Simulation summary

amorphous In-Ga-Zn-O (In:Ga:Zn = 1:2:1), O vacancy (charge +1; the missing O was bonded to 3 Ga; nearest metals Ga at 1.8 Å, Ga at 1.9 Å, Ga at 2.1 Å, Zn at 2.7 Å and Ga at 3.6 Å)
functional: HSE06 on r2SCAN geometries
remark: not checked against measurements; a learned potential made the glass; this form is never the stable one in HSE06
standard deviation of the whole ESR pattern from In, Ga and H hyperfine splittings: 110.5 mT
standard deviation of the whole ESR pattern from In, Ga and H hyperfine splittings (without the nucleus that adds most): 6.9 mT
participation ratio of the spin (as a share of a cell of about 170 atoms): 0.026

W(C6H6)2 adsorbed on Si-terminated tetragonal WSi2(112)
functional: detailed balance with unit sticking on optB88-vdW//rev-vdW-DF2
remark: the same calculation in rev-vdW-DF2 missed its lab check on binding energies
log10 of the desorption rate constant in s⁻¹ (200 °C): 3.8
log10 of the desorption rate constant in s⁻¹ (300 °C): 6.1
log10 of the desorption rate constant in s⁻¹ (400 °C): 7.7

ZnGaInO4 (space group P2/m, monoclinic), Au atom occupying a Ga lattice site, Ga and Zn ordered in rows, charge 0, atom: Zn with 5 O at 1.91 to 2.42 Å, 3.7 Å from the defect
functional: PBEsol ΔSCF on r2SCAN geometries
remark: such values missed their lab check, which had only other elements
core-level Zn 2p binding-energy shift (relative to the perfect crystal): -0.26 eV

C (space group Fd-3m), Ni on C's site, net spin 3 μB at charge -1 and 2 μB at charge -2
functional: r2SCAN meta-GGA
remark: such values missed their lab check
relaxation energy (charge -1, from the geometry of charge -2): 0.20 eV
Huang Rhys factor (charge -1, from the geometry of charge -2): 4.6
effective phonon energy (charge -1, along the -1/-2 configuration coordinate): 44 meV
relaxation energy (charge -2, from the geometry of charge -1): 0.17 eV
Huang Rhys factor (charge -2, from the geometry of charge -1): 4.0
effective phonon energy (charge -2, along the -1/-2 configuration coordinate): 42 meV

gaseous ScOF, name: fluorooxoscandium
functional: r2SCAN-D4//ωB97X-D3(BJ)
remark: not checked against measurements
vertical ionization energy: 9.86 eV
adiabatic ionization energy: 9.21 eV
vertical electron affinity: 1.11 eV
adiabatic electron affinity: 1.20 eV
anion vertical detachment energy: 1.23 eV

H3O⁺-mediated Si–O bond hydrolysis in SiF3–OSi(OH)3 (SiO2 cluster model) in aqueous solution, 3 further explicit waters, etchant at 1 mol/L, associative path
functional: ωB97M-V/SMD//B3LYP-D4
remark: this method missed its lab check; probably too high, as the hydronium must stay beside the bond
electronic energy of the third intermediate relative to the separated reactants (adduct): -18.3 kJ/mol
electronic energy of the fourth transition state relative to the separated reactants (Si-O breaks): -10.2 kJ/mol
electronic energy of the product complex relative to the separated reactants: -21.2 kJ/mol

Cl-adsorbed hcp Ru(10-11) surface with one Cl adatom per surface cell, cut with its top layer 0.34 Å above the next, 105 Å² surface cell
functional: r2SCAN meta-GGA
mean Ru-Cl bond length between added atoms and the substrate: 2.45 Å

m-phase HfO2 (P21/c) with a cerium content of 6.25% of all cations, stress-free, one quasi-random Hf30Ce2O64 cell
functional: r2SCAN+rVV10
remark: not checked against measurements
computed band gap (counting any defect levels): 2.5 eV

Fe_2/ML-MoS2 (ML = monolayer), lowest flat-lying form
functional: r2SCAN+rVV10
shortest Fe-Fe distance within the cluster: 2.66 Å
shortest distance to a surface S atom: 2.07 Å
net Bader charge on the cluster: 1.22 e
net Hirshfeld spin moment on the cluster: 4.8 μB
adhesion energy against the free cluster frozen in this shape (positive if bound): 2.93 eV

amorphous HfO2/amorphous Al2O3 heterostructure, Hf atom (bonded to 7 O at 2.04 to 2.61 Å; 3.4 Å into the amorphous HfO2 from the interface) in a stack
functional: HSE06 ΔSCF
remark: atoms' shifts narrowly missed their lab check; one small model of the interface; the frozen core made Hf's shifts 21% too large in test molecules
core-level Hf 4f binding-energy shift (relative to the mean line inside the amorphous HfO2): 0.28 eV

gas-phase reaction VCp2 + NH3 → VCp(NH2) + CpH
functional: ωB97M-V//PBE0-D3(BJ)
remark: not checked against measurements; the saddle lies below the separated products; the barrier from the reactants' complex may be much higher
activation enthalpy at 298 K (one step, from separated reactants): 165.7 kJ/mol
Gibbs energy of activation at 298 K and 1 bar (one step, from separated reactants): 201 kJ/mol
Gibbs energy of activation at 500 K and 1 bar (one step, from separated reactants): 226 kJ/mol
Gibbs energy of activation at 700 K and 1 bar (one step, from separated reactants): 251 kJ/mol

polar Pca2₁ HfO2 containing Gd on 6.25% of cation sites together with compensating O-site vacancies on 1.56% of O sites, (001) film at +3% biaxial strain, one quasi-random Hf30Gd2O63 cell, single domain, axis 1 the long one and 3 along the polarization as counted from fluorite
functional: r2SCAN+rVV10
remark: not checked against measurements
elastic constant C11: 103 GPa
elastic constant C22: 330 GPa
elastic constant C33: 321 GPa
elastic constant C23: 88 GPa
elastic constant C13: 21 GPa
elastic constant C12: 8 GPa

amorphous In-Ga-Zn oxide (In:Ga:Zn = 3:2:1), Ga atom (bonded to 4 O; 3.00 Å from the defect) at an O vacancy holding one H (charge -1; as H on metal; the missing O was bonded to 2 In and 2 Ga; nearest metals Ga at 2.0 Å, In at 2.1 Å, In at 2.2 Å, Ga at 2.2 Å and In at 3.5 Å)
functional: LAK on r2SCAN geometries
remark: such values missed their lab check; a learned potential made the glass; metals trap two of the electrons, and in HSE06 such forms are almost never as stable as charge +1
quadrupole coupling C_Q of ⁷¹Ga: -14.5 MHz

overlayer of Al2O3 on (001)-oriented GaAs terminated by arsenic atoms, mean line of the regular Al atoms inside the amorphous Al2O3 in a stack
functional: PBEsol on HSE06 geometries
remark: one small model of the interface; the frozen core made Al's shifts 12% off in test molecules
standard deviation over atoms of the initial-state Al 2p shift: 0.40 eV

rutile TiO2 supercell (8 formula units) containing 1 oxygen vacancy and 2 Al substituting for Ti, lowest arrangement found, (101) film clamped to the lattice of MoO2, space group P1, the ideal rutile cell's axes
functional: DFT-LDA
remark: not checked against measurements; undoped rutile TiO2 comes out much too soft; includes local shifts around the defects
mean polar displacement of Ti along a: 0.070 Å
mean polar displacement of Ti along b: 0.075 Å
mean polar displacement of Ti along c: 0.043 Å

gaseous HfCl3, name: hafnium trichloride
functional: ωB97M-V//ωB97X-D3(BJ)
Hf 5d share of the orbital emptied by vertical ionization: 62 %
Hf 6s share of the orbital emptied by vertical ionization: 30 %
share of the orbital emptied by vertical ionization that lies outside the free atoms' occupied shells: 7 %
root-mean-square radius of the orbital emptied by vertical ionization: 1.6 Å

Si-Si oxidation step for Si in HCl/H2O2/H2O solution (cluster model: Si(SiH3)2(OH)-SiH3), 3 further explicit waters, etchant at 1 mol/L, its parts already together, multistep oxidation
functional: r2SCAN-D4/SMD//B3LYP-D4
remark: this method missed its lab check
Gibbs energy of the reactant complex relative to the separated reactants (25 °C): 16.0 kJ/mol
Gibbs energy of the first transition state relative to the separated reactants (Si-O forms and H transfer, 25 °C): 89.2 kJ/mol
Gibbs energy of the intermediate relative to the separated reactants (adduct, 25 °C): 80.7 kJ/mol
Gibbs energy of the second transition state relative to the separated reactants (Si-O forms, Si-Si breaks, O-O breaks and 2 H transfers, 25 °C): 72.7 kJ/mol
Gibbs energy of the product complex relative to the separated reactants (25 °C): -501.3 kJ/mol

m-phase HfO2 (P21/c) with a titanium content of 12.5% of all cations, clamped to the polar phase's (111) plane at -2% biaxial strain, in its own lowest orientation, one quasi-random Hf28Ti4O64 cell
functional: DFT (PBEsol)
remark: not checked against measurements; the monoclinic phase is strongly distorted
shortest edge of the pseudocubic cell: 4.996 Å
middle edge of the pseudocubic cell: 5.099 Å
longest edge of the pseudocubic cell: 5.319 Å

the reaction CNH* → NH* + C* on Si/Ti-terminated C54-TiSi2(131) (axes a < b < c)
functional: harmonic transition-state theory on optB88-vdW//rev-vdW-DF2
remark: the same calculation in rev-vdW-DF2 missed its lab check on barriers; the surface itself rearranges
log10 of the backward rate constant in s⁻¹ (300 °C, per site at unit coverages): -4.4

gas-phase dissociation dmap⁺ (rearranged) → (CH3)2NCH2CHO⁺ + CH3, parent molecule: 1-dimethylamino-2-propoxyl radical
functional: ωB97M-V//ωB97X-D3(BJ)
remark: not checked against measurements
dissociation energy at 0 K: 3.53 eV

β-Si3N4 (space group P63/m), C on N's site next to P on Si's site, charge -1, spin 1/2, on the N site with 3 Si at a mean 1.74 Å, about Cs symmetry, nucleus: Si with 4 N at 1.71 to 1.75 Å, 2.91 Å from the atom with the most spin, mean of 2 alike
functional: DD-PBE0 on HSE06 geometries
remark: this charge is never the stable one; the isotropic part lacks core polarization
isotropic ²⁹Si hyperfine coupling a: -12.2 MHz
axial ²⁹Si hyperfine coupling b (A∥ = a + 2b): -0.46 MHz

monoclinic P21/c ZrO2 with 6.25% cation-site Sc doping and 1.56% of O sites vacant for charge compensation, clamped to the polar phase's (001) plane at +2% biaxial strain, in its own lowest orientation, one quasi-random Zr30Sc2O63 cell
functional: r2SCAN meta-GGA
remark: not checked against measurements
energy relative to the polar Pca21 film: -81.7 meV per formula unit

layered hexagonal (held flat) Al0.67Sc0.33N with B on 16.7% of the cation sites, clamped to the wurtzite phase's (0001) plane at -1% biaxial strain, one quasi-random Al24Sc16B8N48 cell
functional: DFT (PBEsol)
remark: not checked against measurements
lattice constant a: 3.190 Å
lattice constant c: 4.747 Å

the reaction Ti(N(CH3)2)2Cl2* + AlCl3* → Ti(N(CH3)2)2Cl* + AlCl4* on Al-terminated γ-TiAl(110)
functional: harmonic transition-state theory on rev-vdW-DF2
remark: this method missed its lab check on barriers; further bonds break past the saddle
log10 of the forward rate constant in s⁻¹ (200 °C, per site at unit coverages): 2.3
log10 of the forward rate constant in s⁻¹ (300 °C, per site at unit coverages): 4.1
log10 of the forward rate constant in s⁻¹ (400 °C, per site at unit coverages): 5.3
log10 of the backward rate constant in s⁻¹ (300 °C, per site at unit coverages): 7.0